Simulation summary

| Compound | Symmetry | Theory | Remark | Result |
|---|---|---|---|---|
| C10H11BrO | P2_1, no. 4 | DFT-HSE06 | - | calculated least direct gap 5.36 eV; calculated band gap with spin-orbit coupling 5.27 eV |
| Rb2Sc2HfTe6 | C2/m, no. 12 | DFT-HSE06 | - | calculated least direct gap 1.83 eV; calculated band gap with spin-orbit coupling 0.82 eV; calculated least direct gap with spin-orbit coupling 1.41 eV |
| Tl2WCl8 | C2/m | DFT-HSE06 | - | calculated least direct gap 0.42 eV; calculated band gap with spin-orbit coupling 0.33 eV; calculated least direct gap with spin-orbit coupling 0.35 eV |
| MgCo2Mn4O12 | C2, no. 5 | r2SCAN+U+rVV10 | - | calculated least direct gap 2.20 eV |
| TlMnCrI6 | P312 | DFT-HSE06 | - | calculated least direct gap 1.41 eV; calculated band gap with spin-orbit coupling 1.02 eV |
| Dy3CuSiS7 | P6_3, no. 173 | DFT-HSE06 | 4f levels left out | calculated least direct gap 2.95 eV |
| Ba2BiUS6 | C2/m, no. 12 | DFT-HSE06 | - | calculated least direct gap 2.20 eV |
| Li2Mg3F8 | Cmce, no. 64 | DFT-HSE06 | - | calculated least direct gap 9.42 eV; calculated band gap with spin-orbit coupling 9.34 eV |
| SrAg2MgF6 | P2_1/c, no. 14 | DFT-HSE06 | - | calculated least direct gap 4.28 eV; calculated band gap with spin-orbit coupling 4.09 eV |
| C13H12N4O | P-1, no. 2 | DFT-HSE06 | - | calculated least direct gap 3.61 eV; calculated band gap with spin-orbit coupling 3.60 eV |
| Li2CeO3 | Cmmm, no. 65 | DFT-HSE06 | - | calculated least direct gap 4.45 eV; calculated band gap with spin-orbit coupling 4.17 eV; calculated least direct gap with spin-orbit coupling 4.30 eV |
| C7H7NO3 | P-1, no. 2 | DFT-HSE06 | - | calculated least direct gap 3.46 eV; calculated band gap with spin-orbit coupling 3.42 eV |
| MgMnIn4Se8 | R3m, no. 160 | DFT-HSE06 | - | calculated least direct gap 0.34 eV |
| Ba2ZnN2 | I4/mmm, no. 139 | DFT-HSE06 | - | calculated least direct gap 1.34 eV; calculated band gap with spin-orbit coupling 1.22 eV |
| Ag3InCl6 | P2_1/c, no. 14 | DFT-r2SCAN | - | calculated least direct gap 2.04 eV |
| Fr2K3H5 | C2/m | DFT-HSE06 | - | calculated least direct gap 3.65 eV; calculated band gap with spin-orbit coupling 3.59 eV; calculated least direct gap with spin-orbit coupling 3.62 eV |